DFT results

## CaAl2Se4 [Cccm]
r2SCAN+rVV10 results
density: 3.90 g/cm³
energy above competing phases: 6 meV/atom
cohesive energy: 4.32 eV/atom

## Cd2Mn3O8 [C2/m]
Boltzmann equation in r2SCAN+U results
share of the lattice thermal conductivity that is tunnelling between modes at 300 K by the Boltzmann equation in r2SCAN+U: 3.00 %
mean width of the phonons, as a share of their frequency, in r2SCAN+U at 300 K: 1.1 %

## Cu3GaTe4(100) surface [I-42m, No. 121]
r2SCAN+rVV10 results
surface energy: 0.59 J/m²

## CuZn2AlS4 [I-42m, No. 121]
r2SCAN+rVV10 results
computed Kane energy of the transition across the least direct gap: 1.71 eV

## MgCd2S3 [Cmc21]
full matrix elements in PBEsol, on HSE06's bands results
electron mobility from full matrix elements: 260 cm²/(V s)
hole mobility from full matrix elements: 17 cm²/(V s)

## ilmenite NiTiO3
r2SCAN+U results
remark: without scattering by spins
lattice thermal conductivity along a at 300 K by the Boltzmann equation in r2SCAN+U: 12.00 W/(m K)
lattice thermal conductivity along b at 300 K by the Boltzmann equation in r2SCAN+U: 12.00 W/(m K)
lattice thermal conductivity along c at 300 K by the Boltzmann equation in r2SCAN+U: 12.57 W/(m K)
lattice thermal conductivity in its best direction at 300 K by the Boltzmann equation in r2SCAN+U: 12.57 W/(m K)
mean lattice thermal conductivity with one isotope of each element at 300 K by the Boltzmann equation in r2SCAN+U: 12.32 W/(m K)

## Ca2Pt2In(11-1) surface [C2/c, No. 15]
r2SCAN meta-GGA results
surface energy: 0.95 J/m²

## Zr4CN3 [R-3m]
r2SCAN meta-GGA results
plasma energy in r2SCAN: 6.98 eV
resistivity at 300 K of a square wire 8 nm wide in r2SCAN: 26.2 μΩ cm
phonon-limited resistivity at 77 K by Ziman's formula in r2SCAN: 1.47 μΩ cm
Drude lifetime of the electrons at 300 K in r2SCAN: 5.9 fs
rise of the phonon-limited resistivity with temperature at 300 K in r2SCAN: 0.437 % per K
ratio of the highest to the lowest resistivity by direction: 1.29

## kesterite Cu2BeSnS4
HSE06 hybrid DFT results
computed band gap: 1.87 eV

## Pa3Au4Zn2(310) surface [C2/m, No. 12]
r2SCAN+rVV10 results
work function: 3.76 eV

## Mn2(PO4)F(10-1) surface [C2/c, No. 15]
r2SCAN+U results
ionization potential: 6.22 eV

## HfAu(001) surface [P4/nmm, No. 129]
r2SCAN meta-GGA results
surface energy: 1.49 J/m²

## Ni2Ga [P63/mmc, No. 194]
r2SCAN meta-GGA results
density: 9.05 g/cm³
energy above competing phases: 32 meV/atom
cohesive energy: 4.35 eV/atom
states at Fermi level: 0.39 per eV per atom

## double perovskite La2MgSnO6
r2SCAN meta-GGA results
net magnetic moment: 0.00 μB per atom

## C14 HfFe2 [P63/mmc]
r2SCAN+DMFT at 600 K with a fixed double counting results
resistivity's change with a tenth of the assumed scattering rate: 22 %
paramagnet's electronic thermal conductivity at 600 K by DMFT: 12.1 W/(m K)

## Ga4As3P(310) surface [P-43m, No. 215]
r2SCAN meta-GGA results
surface energy: 0.93 J/m²